Calculated properties

Ga5AlP5As (P3m1) by HSE06 hybrid DFT -> formation energy -0.5 eV per atom